formula  system  method  remark  estimated asymptotic outward kinetic energy of F for an initial recoil energy of 6.796 eV [eV]  estimated asymptotic outward kinetic energy of F for an initial recoil energy of 9.292 eV [eV]
initially bare W(110), then modified (added F: 28.3 per nm²)  recoil ejection of F from the surface, kick along the outward normal to the F atom, which has 1 F-W bond to the surface and is outermost, 0.85 nm² cell at 0 K  r2SCAN molecular dynamics  not checked against measurements  0.21  2.75